First-principles data

HSE run on rock-salt RbBr [Fm-3m], (001) surface, 17.0 Å film finished: computed band-gap energy = 5.3 eV; vs experiment: bulk RbBr (rocksalt, Fm-3m): band gap = 7.4 eV
PBE0 run on GaIn2ScO6 [R3, rhombohedral] finished: computed band-gap energy = 4.4 eV
GGA-PBEsol run on CsCl-type LiPd [Pm-3m], (110) surface, 10.4 Å film finished: computed band-gap energy = 0.0 eV
GGA-PBE run on GaBO2S [Ima2], (010) surface, 9.0 Å film finished: computed band-gap energy = 1.1 eV